## gas-phase dissociative ionization e⁻ + Ti(MeCp)I3 → TiI3⁺ + MeCp + 2 e⁻
PBE0-D3(BJ)//ωB97X-D3(BJ) results
remark: not checked against measurements
thermodynamic threshold energy at 0 K: 11.61 eV

## Ti(OMe)4 adsorbed on hydroxylated monoclinic ZrO2(-111), with 4.5 bridging OH per nm², coverage 0.75 per nm², intact
rev-vdW-DF2//r²SCAN+rVV10 results
remark: not checked against measurements; counts from the monomer, though the vapour can be largely dimers; a bond of the surface opens
adsorbate binding energy Eb (more negative = stronger binding): -3.01 eV

## bcc Mo(211) after random deposition of 8.2 H atoms/nm² and subsequent annealing, sample-averaged (N = 2), 146 Å² surface area per cell
LAK + Boltzmann transport results
remark: the same calculation in r2SCAN missed its lab check
degree of diffuse electron scattering, 1 - p (0 when purely specular): 0.604
surface-scattering contribution to the resistivity–thickness product per surface, thick-film limit, averaged over current directions: 7.16 μΩ cm nm
thickness-normalized surface resistivity contribution, Δρ·t per surface, thick film, [1-1-1] current direction: 6.12 μΩ cm nm
thickness-normalized surface resistivity contribution, Δρ·t per surface, thick film, [01-1] current direction: 8.20 μΩ cm nm

## Si, interstitial Nb (Nb_i), charge +2, spin 3/2, about Td symmetry, nucleus: Si with 4 Si at 2.35 to 2.36 Å, 5.96 Å from the atom with the most spin, mean of 12 alike
HSE06 hybrid DFT results
remark: sensitive to the k-mesh
Voronoi spin population of the atom: 0.007 electrons
integrated s spin density inside the atomic PAW sphere: 0.001 electrons
PAW-sphere p spin population of the atom: 0.003 electrons

## amorphous HfO2 with 6.7×10¹⁴ OH/cm², reaction O-H* + Hf(NMe2)4 → O-Hf(NMe2)3* + HNMe2 (Hf(NMe2)4 = tetrakis(dimethylamido)hafnium) at a full inhibitor layer of 1,2,4-triazole (bound by triazole + OH* → C2H2N3* + H2O; 4.2 per nm²), in-plane cell area 1.19 nm²
r²SCAN+rVV10 results
remark: not checked against measurements; a surface atom is drawn up, over an unknown barrier; one patch of a glass that a learned potential made
reaction energy from the separated reactants to the adsorbed products: -0.30 eV
reaction energy including product desorption, relative to the separated reactants: 0.03 eV

## hcp Mg, after r2SCAN structural relaxation
r²SCAN + Boltzmann transport with a constant relaxation time results
remark: this method missed its lab check on Hall coefficients for a constant mean free path; a component's sign depends on the scattering that is assumed
ordinary RH at 295 K (H ∥ a, low-field limit, negative if electron-like): 0.033 ×10⁻¹⁰ m³/C
low-field ordinary Hall coefficient RH at 295 K for B ∥ c: -0.021 ×10⁻¹⁰ m³/C
ordinary Hall coefficient R0 in the weak-field limit at 295 K, averaged over directions (negative for electron-like carriers): 0.015 ×10⁻¹⁰ m³/C

## LiRuGa2 (space group Fm-3m, #225)
TASK results
remark: not checked against measurements
ballistic-limit conductance per cross-sectional area, current crossing the (001) plane: 0.856 ×10¹⁵ S/m²
ballistic-limit conductance per cross-sectional area, current crossing the (110) plane: 0.853 ×10¹⁵ S/m²
ballistic-limit conductance per cross-sectional area, current crossing the (111) plane: 0.846 ×10¹⁵ S/m²
average Sharvin conductance per unit area over all plane orientations: 0.855 ×10¹⁵ S/m²

## zincblende SiGe, interstitial C (C_i), an ordered alloy, charge -1, Cs symmetry, local vibrational mode: the 3rd highest of 3, mostly of atoms other than the defect's C
PBEsol at r²SCAN's lattice results
harmonic vibrational frequency (64-site supercell, single k-point): 475 cm⁻¹

## amorphous HfF4, reaction Hf(acac)3* + F* → Hf vacancy + HfF(acac)3(g) at a top Hf atom (originally bonded to 6 F), 1.39 nm² slab cell
rev-vdW-DF2//r²SCAN+rVV10 results
remark: not checked against measurements; a state may be metastable; crowded by its periodic images; includes a rearrangement of the surface; one site of one small amorphous model
etch product desorption energy: 2.57 eV

## In-Ga-Zn oxide (amorphous, 1:3:2 metal atomic ratio), Ga atom (bonded to 4 O at 1.81 to 1.90 Å) (the higher in coupling of 2 such), quenched structure 2, no defects
r²SCAN with semicore states results
remark: such values missed their lab check; a learned potential made the glass
gallium-71 quadrupolar coupling C_Q: -8.5 MHz

## gaseous BH2(NEtMe), name: (ethylmethylamino)borane
ωB97M-V//ωB97X-D3(BJ) results
remark: not checked against measurements
adiabatic ionisation potential (AIP): 9.02 eV

## free-standing rutile (P42/mnm) TiO2(101) slab with 4 cation layers, bare surfaces
r²SCAN+rVV10 results
remark: not checked against measurements; these methods wrongly put other TiO2 phases below rutile
ΔE vs. bulk rutile (P42/mnm): 559.2 meV per cation